Calculated properties

We ran GGA-PBEsol on Pb3S2Se (Immm) and found that its cell parameter a is 4.218 Å, its length of lattice vector b is 5.978 Å, its c-axis lattice parameter is 12.66 Å, its theoretical density is 7.954 g/cm³, its mean NN distance is 2.955 Å and its shortest center-to-vertex distance in the Pb coordination polyhedron is 2.944 Å.
We ran GGA-PBEsol on R-Nb2O5 (+0.5% uniaxial strain along [010]) and found that its cell parameter a is 12.83 Å, its length of lattice vector b is 3.842 Å, its c-axis lattice parameter is 3.956 Å, its theoretical density is 4.525 g/cm³, its mean NN distance is 1.862 Å and its shortest center-to-vertex distance in the Nb coordination polyhedron is 1.786 Å. Measurements on unstrained Nb2O5 (phase not stated) find a density of 4.47 g/cm³ (theoretical (fully dense)).
When BaGeO3 (P6_3/mmc) is calculated with GGA-PBEsol, the cell parameter a is 5.712 Å, the c-axis lattice parameter is 4.919 Å, the theoretical density is 6.163 g/cm³, the mean NN distance is 2.107 Å and the minimum pair distance r_min around Ba sites is 2.862 Å. When BaGeO3 (hexagonal) is measured, the density is 4.73 g/cm³.
We ran GGA-PBEsol on TaCrN2 (P3m1) (no spin) and found that its cell parameter a is 3.193 Å, its c-axis lattice parameter is 5.076 Å, its theoretical density is 9.669 g/cm³ and its mean NN distance is 1.946 Å.
When CoVCrO4 (Imma) is calculated with PBE+U, the cell parameter a is 6.002 Å, the length of lattice vector b is 6.021 Å and the c-axis lattice parameter is 8.539 Å.
We ran GGA-PBE on PdTe2 (P-3m1) and found that its cell parameter a is 4.089 Å, its c-axis lattice parameter is 5.204 Å, its theoretical density is 7.970 g/cm³, its mean NN distance is 2.729 Å, its shortest center-to-vertex distance in the Pd coordination polyhedron is 2.729 Å and its d_max from Pd to its first coordination shell is 2.729 Å. When it is measured, a = 4.037, c = 5.126 Å (Cd(OH)2 type, 293 K, X-ray powder diffraction) and the density is 8.29 g/cm³ (CdI2 type, polycrystal).
When HfZrO4 (Pc) is calculated with r2SCAN meta-GGA, the cell parameter a is 5.068 Å, the length of lattice vector b is 5.043 Å, the c-axis lattice parameter is 5.254 Å, the theoretical density is 8.254 g/cm³, the mean NN distance is 2.061 Å and the β angle of the conventional unit cell is 90.19 degrees.
We ran GGA-PBEsol on LiAgAsCl (Pmmn) and found that its cell parameter a is 4.676 Å, its length of lattice vector b is 4.684 Å, its c-axis lattice parameter is 7.188 Å, its theoretical density is 4.750 g/cm³ and its mean NN distance is 2.478 Å.
When LiCu2NiF7 (C2/c) is calculated with PBE+U, the cell parameter a is 11.65 Å, the length of lattice vector b is 7.550 Å, the c-axis lattice parameter is 7.034 Å and the β angle of the conventional unit cell is 119.0 degrees.
We ran r2SCAN meta-GGA on In3AlN4 (Pm) (-1% uniaxial strain along [100]) and found that its cell parameter a is 5.501 Å, its length of lattice vector b is 3.427 Å, its c-axis lattice parameter is 5.989 Å, its theoretical density is 6.286 g/cm³, its mean NN distance is 2.018 Å and its shortest center-to-vertex distance in the In coordination polyhedron is 2.116 Å.
When HfTi2V2N5 (R3m) (+1.6% biaxial strain in the (0001) plane) is calculated with GGA-PBE, the cell parameter a is 3.072 Å, the c-axis lattice parameter is 36.13 Å, the theoretical density is 7.525 g/cm³, the mean NN distance is 2.130 Å, the shortest center-to-vertex distance in the V coordination polyhedron is 2.077 Å and the d_max from V to its first coordination shell is 2.146 Å.
We ran GGA-PBEsol on CoNiO2 (R-3m) and found that its cell parameter a is 2.846 Å, its c-axis lattice parameter is 15.05 Å, its theoretical density is 7.063 g/cm³, its mean NN distance is 2.059 Å, its shortest center-to-vertex distance in the Ni coordination polyhedron is 2.051 Å and its d_max from Ni to its first coordination shell is 2.051 Å.